Calculated properties

Calculations on Ag5Al6 (C2/m) with DFT (PBEsol) yield a bulk elastic modulus of 103 GPa.
Calculations on Se_Te in AgAl₃As₂Te₂ (P4̄m2, tetragonal) (1 of 8 replaced) with evGW@r2SCAN yield a theoretical largest eigenvalue gap in the neighborhood of the Fermi level of 1.571 eV and a theoretical energy gap between occupied and unoccupied states of 1.571 eV.
Calculations on Hf_Sc× in HfN₄ScZr₂ (P2/m, monoclinic) (supercell size: 32 atoms) with HSE06 hybrid DFT yield a DOS near E_F (about ±0.4 eV) of 0.242 states/eV per atom.
With MS1, we obtain for Al_Mn× in AlGa₄Mn (I4/mcm, tetragonal) (supercell size: 24 atoms) a DOS near E_F (about ±0.4 eV) of 0.391 states/eV per atom, a spin polarization near the Fermi level of -15.42 %, a net spin magnetization integrated over the cell of 4.679 μB and a highest spin moment of any atom of 2.066 μB.
Calculations on Siᵢ× in magnesium orthosilicate (I4̄2d, tetragonal) (supercell size: 56 atoms) with HSE06 hybrid DFT yield a theoretical largest eigenvalue gap in the neighborhood of the Fermi level of 3.312 eV and a theoretical energy gap between occupied and unoccupied states of 3.312 eV. When undoped Mg2SiO4 (forsterite, Pnma) is measured, the optical gap is 7.5 eV (single crystal, onset of absorption, possibly excitonic, band gap may be higher, optical transmission).
With r2SCAN meta-GGA, we obtain for the (100) facet of LaMg₂Pt₂ (I4/mmm, tetragonal) (d_slab = 8.1 Å) a theoretical electronic band gap of 0.00 eV.
With r2SCAN meta-GGA, we obtain for Ba₃Fe₂NbO₉ (P3̄m1, trigonal) (remark: doubtful) a VRH shear modulus G of 75.11 GPa, a Young's modulus E in the Hill approximation of 195.0 GPa, an elastic stiffness constant C11 of 287.8 GPa, an elastic stiffness constant C12 of 110.6 GPa, an elastic stiffness constant C13 of 84.87 GPa and an elastic stiffness constant C33 of 313.7 GPa.
Calculations on the (112̄0) facet of CGe₆Si (R3m, rhombohedral) (d_slab = 7.6 Å) with HSE06 hybrid DFT yield a conduction band minimum below the vacuum level of 4.47 eV.